Simulation summary

[HSE06] Ca₃MgIn₁₂ [P4/mmm], neutral missing Ca atom (site 1 of 2), cell size N_atoms = 32: density of states within about 0.4 eV of the Fermi energy = 0.439 states/eV per atom
[PBEsol] GaAl₂PAs₂ [C2/m]: a-axis lattice constant = 6.312 Å, b = 11.30 Å, length of lattice vector c = 3.606 Å, density ρ = 4.789 g/cm3, nearest-neighbor distance averaged over all atoms = 2.550 Å, mean bond length at the Ga site for 6-fold coordination = 2.645 Å
[PET-OMAD-S (machine-learned potential)] Sr2ZnNAs [P21/m]: E_f = -0.9 eV per atom
[r²SCAN] Ti₃Co₅Al₂ [P4/mmm], (110) face, 8.2-Å-thick slab (remark: doubtful): WF = 4.4 eV
[optPBE-vdW] TiPt₄Ni₃Si₈ [Pm], substitutional Au impurity at the Pt site (site 2 of 4), on 1 of 8 sublattice sites: density of states within about 0.4 eV of the Fermi energy = 0.430 states/eV per atom
[HSE06] HfCu₂In [Fm-3m], (110) face, 6.7-Å-thick slab (remark: doubtful: it includes the strain energy of another functional's geometry): γ_surf = 1.6 J/m2
[WC] monoclinic NaOH [P21/m], neutral H vacancy, 24-atom cell, from the pure elements (remark: doubtful: it includes the strain energy of another functional's geometry): formation energy E_f = 2.9 eV
[HSE06] CuBiSF2 [Cmcm], (100) surface, 5.8 Å film: ionization potential (IP) = 7.1 eV
[r²SCAN] Ag₄Al₅ [P-1]: average volume per atom = 16 Å^3/atom
[PBEsol] Ru₂CoCuAl₄, (110) film, ~8 Å thick: density of states within about 0.2 eV of the Fermi energy = 0.641 states/eV per atom, max. atomic spin moment ms = 0.000 μB
[SCAN+rVV10] La₄FeRuRh₂Ge₈ [Cm]: density of states within about 0.4 eV of the Fermi energy = 0.406 states/eV per atom
[r2SCAN+SOC] Sc₉NbGe₆ [P-31m], distant dopant pair (remark: doubtful: the average over energy may be far from the value at the Fermi level itself, and can even change the other way): density of states within about 0.4 eV of the Fermi energy = 0.625 states/eV per atom
[MACE-MPA-0 (machine-learned potential)] IrSn [P-3m1], substitutional Si impurity at the Sn site, on 1 of 18 sublattice sites: substitution energy E_sub = -0.8 eV
[HSE06] Hf₂GaN [P6₃/mmc]: calculated Eg = 0.0 eV
[PBEsol] Co₂Pd₃ [R-3m], neutral missing Pd atom (next to 3 Co and 9 Pd), 35-atom cell, Pd-rich growth conditions: formation energy E_f = 1.5 eV
[r2SCAN+SOC] Hf3Ti4C7 [R-3m], Ta substituting for Hf (site 2 of 2), 16.7% Ta: density of states within about 0.4 eV of the Fermi energy = 0.163 states/eV per atom
[HSE06] ordered In₀.₅Ga₀.₅As [I-42m]: calculated width of the largest electronic gap close to EF = 0.748 eV, calculated occupied-unoccupied gap = 0.748 eV; vs measured: In0.5Ga0.5As (alloy): band gap 0.8 eV (polycrystal, 100 K, direct, n = 5e16 to 2.5e18 cm-3, photoconductivity)
[revTPSS] Cr₂Se₂ClI [Pmm2], sheet, 1L (remark: doubtful): conduction band minimum below the vacuum level = 5.8 eV
[r²SCAN] PtSnTe [Pca2₁], (100) face, 13.0-Å-thick slab: WF = 4.7 eV
[PBEsol+DMFT] VNbO₄ [Pmma], neutral interstitial O, cell size N_atoms = 24: long-time d-shell moment in the paramagnet (maximum over sites) = 1.719 μB, largest unscreened (instantaneous) d-shell local moment = 2.094 μB
[SevenNet-l3i5 (machine-learned potential)] Nb2Ti3C5 [C2/m]: wavenumber of the lowest-lying optical phonon at the Brillouin zone centre (negative if imaginary) = 151.9 cm⁻¹
[r²SCAN] Sr₂PdZn [R3m], neutral interstitial Zn, cell size N_atoms = 28: density of states within about 0.4 eV of the Fermi energy = 0.613 states/eV per atom
[r²SCAN] Sr₂O₅I [C2], (100) face, 4.5-Å-thick slab: γ_surf = 1.1 J/m2
[LDA] Zr2Br3ClI4 [P1]: calculated Eg = 2.1 eV